DFT results

compound	space group	case	method	remark	result
Li8N2Se	I41md	carbon-for-nitrogen substitution	HSE06 hybrid DFT	-	transition level above valence band (+3/+2) 0.81 eV; transition level below conduction band (+3/+2) 2.19 eV; transition level above valence band (+2/0) 1.31 eV; transition level below conduction band (+2/0) 1.69 eV; transition level above valence band (0/-1) 1.99 eV; transition level below conduction band (0/-1) 1.01 eV
Sr5Nb4O15	P-3c1	Sr migration by the vacancy mechanism, charge: 2, path: the easiest that leads in all three directions	r²SCAN on a learned potential's paths	-	migration barrier in all three directions 4.08 eV
ScTi2N3	Immm	(011) facet, top layer N, then Ti, N and Ti	r2SCAN meta-GGA	-	work function 4.33 eV
columbite MgNb2O6	-	promethium-for-magnesium substitution	HSE06 hybrid DFT	further charges may be stable; 4f levels left out	transition level above valence band (+1/0) 4.40 eV; transition level below conduction band (+1/0) 0.91 eV